First-principles data

With DFT-PBEsol, we obtain for the point defect V$_\text{Al}^{0}$ (site 2 of 4) in YZr$_{3}$Al$_{8}$ (No. 156) (36 atoms/cell) a density of states within about 0.4 eV of the Fermi level of 0.576 states/eV per atom. With DFT-HSE06, we obtain for the point defect Ni$_\text{Pd}$ in Pd$_{6}$S (No. 163) (1/36 substitution) a density of states within about 0.4 eV of the Fermi level of 0.387 states/eV per atom. Calculations on Ca$_{2}$Ni$_{4}$AlSi$_{3}$ (No. 21) with DFT-PBEsol yield a density of states within about 0.4 eV of the Fermi level of 0.621 states/eV per atom. With r2SCAN+SOC, we obtain for Ta$_{2}$V$_{2}$C$_{3}$ (No. 2) a density of states within about 0.4 eV of the Fermi level of 0.471 states/eV per atom.